Q: What does the study of adsorption in HSE06+D4 (starting from r2SCAN's structures) give for the LiMg4RhF12(100) surface in I4_1md?
A: The adsorption energy of CO by HSE06+D4 is -2.46 eV.

Q: What does the study of adsorption in HSE06+D4 (starting from r2SCAN+rVV10's structures) give for the (001) surface of HfSe3 in P21/m?
A: The adsorption energy of CO by HSE06+D4 is -0.13 eV.

Q: What does the study of adsorption in HSE06+D4 (starting from r2SCAN+rVV10's structures) give for the (010) surface of RhSbS in Pca21 (slab: large)?
A: The adsorption energy of CO by HSE06+D4 is -1.56 eV.

Q: What does the study of adsorption in HSE06+D4 (starting from r2SCAN's structures) give for the Sm2OS2(10-2) surface in P2_1/c?
A: The adsorption energy of CO by HSE06+D4 is -0.49 eV.

Task: estimate the the study of adsorption in HSE06+D4 (starting from r2SCAN's structures) result for the (001) surface of Ca2BeZn3P4 in C2/m.
Answer: adsorption energy of CO by HSE06+D4 -0.76 eV

Q: What does the study of adsorption in HSE06+D4 (starting from r2SCAN's structures) give for the AgCuZnGeS4(110) surface in I-4 (slab: large)?
A: The adsorption energy of CO by HSE06+D4 is -0.79 eV.

Q: What does the study of adsorption in HSE06+D4 (starting from r2SCAN+rVV10's structures) give for the (10-1) surface of La4Pd2ThTe8 in C2?
A: The adsorption energy of CO by HSE06+D4 is -0.50 eV.

Q: What does the study of adsorption in HSE06+D4 (starting from r2SCAN+rVV10's structures) give for the PdAlGe2Ir2Te3(100) surface in P2_1/c?
A: The adsorption energy of CO by HSE06+D4 is -0.77 eV.

Task: estimate the the study of adsorption in HSE06+D4 (starting from r2SCAN+rVV10's structures) result for the AgMg3Pd(PO4)3(110) surface in C2/c (slab: large).
Answer: adsorption energy of CO by HSE06+D4 -0.91 eV

Task: estimate the the study of adsorption in HSE06+D4 (starting from r2SCAN's structures) result for the AgAlO2(10-10) surface in P6_3/mmc (slab: large).
Answer: adsorption energy of CO by HSE06+D4 -0.52 eV

Q: What does the study of adsorption in HSE06+D4 (starting from r2SCAN's structures) give for the (102) surface of BiCuBr4 in P4122 (slab: large)?
A: The adsorption energy of CO by HSE06+D4 is -0.85 eV.

Task: estimate the the study of adsorption in HSE06+D4 (starting from r2SCAN+rVV10's structures) result for the (10-1) surface of ReBr3 in P21/m (slab: large).
Answer: adsorption energy of CO by HSE06+D4 -0.38 eV

Q: What does the study of adsorption in HSE06+D4 (starting from r2SCAN's structures) give for the Mo3Au2N2(0001) surface in P-3m1?
A: The adsorption energy of CO by HSE06+D4 is -0.61 eV.

Task: estimate the the study of adsorption in HSE06+D4 (starting from r2SCAN's structures) result for the AgTiTaO5(100) surface in C2/m (slab: large).
Answer: adsorption energy of CO by HSE06+D4 -0.82 eV

Q: What does the study of adsorption in HSE06+D4 (starting from r2SCAN's structures) give for the (131) surface of Zr6ON5 in C2/m?
A: The adsorption energy of CO by HSE06+D4 is -1.34 eV.

Task: estimate the the study of adsorption in HSE06+D4 (starting from r2SCAN's structures) result for the (001) surface of Ni6Pd5Ge6 in I4/mmm.
Answer: adsorption energy of CO by HSE06+D4 -0.22 eV

Q: What does the study of adsorption in HSE06+D4 (starting from r2SCAN's structures) give for the Y3Pt8Al19(0001) surface in P6_3/mmc?
A: The adsorption energy of CO by HSE06+D4 is -1.05 eV.

Task: estimate the the study of adsorption in HSE06+D4 (starting from r2SCAN's structures) result for the NaCuTe(11-24) surface in P6_3/mmc.
Answer: adsorption energy of CO by HSE06+D4 -0.74 eV

Task: estimate the the study of adsorption in HSE06+D4 (starting from r2SCAN's structures) result for the BaYScTe4(100) surface in Pnma.
Answer: adsorption energy of CO by HSE06+D4 -0.74 eV

Q: What does the study of adsorption in HSE06+D4 (starting from r2SCAN+rVV10's structures) give for the (010) surface of Nb6I13F in C2221?
A: The adsorption energy of CO by HSE06+D4 is -0.87 eV.

Task: estimate the the study of adsorption in HSE06+D4 (starting from r2SCAN's structures) result for the Na3CuSe2(11-20) surface in R-3c.
Answer: adsorption energy of CO by HSE06+D4 -0.25 eV

Task: estimate the the study of adsorption in HSE06+D4 (starting from r2SCAN's structures) result for the NaCuSe(100) surface in Pnma.
Answer: adsorption energy of CO by HSE06+D4 -0.33 eV

Q: What does the study of adsorption in HSE06+D4 (starting from r2SCAN+rVV10's structures) give for the Mg2HfTiN4(111) surface in P2/m (slab: large)?
A: The adsorption energy of CO by HSE06+D4 is -0.94 eV.